First-principles data

At the r2SCAN+rVV10 level, a film of NiAl(111) on Cu(110), lattice match 4 shows a work of separation of 3.78 J/m², a shortest film–substrate distance of 2.32 Å and a V_CPD of -0.121 eV.
At the r2SCAN+rVV10 level, a film of Mg₂Si(110) on CdTe(110) shows a work of separation of 1.23 J/m², a shortest film–substrate distance of 2.60 Å and a potential step due to the interface dipole of -0.328 eV.
According to r2SCAN+rVV10, a film of HoAs(100) on Te(10-10) (remark: this method failed a lab check: work of separation) has a work of separation of 0.490 J/m².
At the r2SCAN+rVV10 level, a film of Hf(0001) on Mg(0001), lattice match 2 shows a work of separation of 2.39 J/m², a shortest film–substrate distance of 2.94 Å and a V_CPD of 0.792 eV.
At the r2SCAN+rVV10 level, a film of Ti(0001) on Rh₂P(111) shows a work of separation of 4.39 J/m², a shortest film–substrate distance of 2.26 Å and a V_CPD of -0.0101 eV.
At the r2SCAN+rVV10 level, a film of hexagonal MoS₂(0001) on Ta₂O₅(100) shows a work of separation of 0.392 J/m², a shortest film–substrate distance of 2.98 Å and a potential step due to the interface dipole of -0.129 eV.
According to r2SCAN+rVV10, a film of Te(10-10) on LaCuOSe(100) has a work of separation of 0.507 J/m², a shortest film–substrate distance of 2.70 Å and a potential step due to the interface dipole of 0.536 eV.
At the r2SCAN+rVV10 level, two-layer Bi₂Se₃ (remark: this method failed a lab check: work of separation) shows a work of separation of 0.290 J/m².
At the r2SCAN+rVV10 level, a film of PbS(111) on GaGeTe(0001) shows a work of separation of 0.250 J/m², a shortest film–substrate distance of 3.76 Å and a potential step due to the interface dipole of -0.157 eV.
According to r2SCAN+rVV10, a film of Re(10-10) on WC(10-10) has a work of separation of 5.52 J/m², a shortest film–substrate distance of 1.93 Å and a V_CPD of -0.661 eV.
At the r2SCAN+rVV10 level, a film of CoSn₂(100) on AlGaAs₂(100) [zincblende (110)] (remark: this method failed a lab check: work of separation) shows a work of separation of 0.786 J/m².
According to r2SCAN+rVV10, a film of Cu₃Sn(100) on Mg(0001) has a work of separation of 1.63 J/m², a shortest film–substrate distance of 2.56 Å and a V_CPD of 0.902 eV.
According to r2SCAN+rVV10, a film of LuPO₄(100) on CuInSe₂(101) has a work of separation of 0.336 J/m², a shortest film–substrate distance of 2.26 Å and a potential step due to the interface dipole of 0.0268 eV.
At the r2SCAN+rVV10 level, a film of InSe(0001) [P-6m2] on GaAs(111)A, lattice match 2 shows a work of separation of 0.368 J/m², a shortest film–substrate distance of 3.01 Å and a potential step due to the interface dipole of -0.158 eV.
At the r2SCAN+rVV10 level, a film of Al₅C₃N(0001) on CaF₂(111) shows a work of separation of 0.456 J/m², a shortest film–substrate distance of 1.88 Å and a potential step due to the interface dipole of 1.10 eV.
According to r2SCAN+rVV10, a film of Ag(111) on CaNb₂O₄(010) (remark: this method failed a lab check: work of separation) has a work of separation of 1.02 J/m².
At the r2SCAN+rVV10 level, Fm-3m CaO(100) on P42/mnm MgSb2O6(100) shows a work of separation of 0.549 J/m², a shortest film–substrate distance of 2.54 Å and a potential step due to the interface dipole of -1.59 eV.
At the r2SCAN+rVV10 level, Fm-3m Co2MnSi(111) on P63/mmc Ru(0001) shows a work of separation of 4.65 J/m², a shortest film–substrate distance of 2.21 Å and a V_CPD of 0.223 eV.
At the r2SCAN+rVV10 level, Ia-3 Sc2O3(100) on Fm-3m PbS(100) shows a work of separation of 0.806 J/m², a shortest film–substrate distance of 2.24 Å and a potential step due to the interface dipole of -0.0785 eV.
At the r2SCAN+rVV10 level, a film of Ni₂In₃(0001) on LaZn(100), lattice match 4 shows a work of separation of 2.50 J/m², a shortest film–substrate distance of 2.51 Å and a V_CPD of 0.348 eV.
According to r2SCAN+rVV10, a film of Sb₂Te(0001) on Sr₃BiN(100), lattice match 2 (remark: this method failed a lab check: work of separation) has a work of separation of 0.868 J/m².
According to r2SCAN+rVV10, a film of ZrSi₂(001) on TiO₂(112) [I4₁/amd] (remark: this method failed a lab check: work of separation) has a work of separation of 1.17 J/m².
At the r2SCAN+rVV10 level, I4/mcm Ta2B(001) on Pnma LaYO3(100) (remark: this method failed a lab check: work of separation) shows a work of separation of 2.04 J/m².
According to r2SCAN+rVV10, a film of Al(100) on Y₅Ge₃(0001), lattice match 2 has a work of separation of 2.56 J/m², a shortest film–substrate distance of 2.54 Å and a V_CPD of 2.03 eV.
At the r2SCAN+rVV10 level, a film of monoclinic HfZrO₄(001) [ferroelectric hafnia (100)] on HfO₂(010) [Pbca] shows a work of separation of 3.76 J/m², a shortest film–substrate distance of 2.00 Å and a potential step due to the interface dipole of 0.402 eV.
At the r2SCAN+rVV10 level, a film of Bi₄Si₃O₁₂(110) on SiC(110) [F-43m] shows a work of separation of 1.84 J/m², a shortest film–substrate distance of 1.67 Å and a potential step due to the interface dipole of -1.66 eV.
According to r2SCAN+rVV10, a film of MgCl₂(0001) on KTbS₂(0001), lattice match 2 has a work of separation of 0.136 J/m², a shortest film–substrate distance of 3.10 Å and a potential step due to the interface dipole of 0.215 eV.
At the r2SCAN+rVV10 level, a film of Al(100) on NdCuS₂(011) (remark: this method failed a lab check: work of separation) shows a work of separation of 1.05 J/m².
According to r2SCAN+rVV10, a film of MgCN₂(11-20) on Mg₂V₂O₇(001) has a work of separation of 0.936 J/m², a shortest film–substrate distance of 2.03 Å and a potential step due to the interface dipole of 0.545 eV.
At the r2SCAN+rVV10 level, a film of Ag(100) on TaN(11-20) [P-62m], lattice match 2 shows a work of separation of 1.27 J/m², a shortest film–substrate distance of 2.21 Å and a V_CPD of -0.843 eV.
According to r2SCAN+rVV10, Fm-3m NbN(100) on Pnma PrScO3(100) (remark: this method failed a lab check: work of separation) has a work of separation of 2.09 J/m².
According to r2SCAN+rVV10, a film of Os(10-10) on NbBO₄(110) (remark: this method failed a lab check: work of separation) has a work of separation of 1.97 J/m².